Ag2 Ba4 N1(010) [P2₁/m, no. 11], 7.7 Å thick film by GGA-PBEsol → calculated electronic band gap 0.0 eV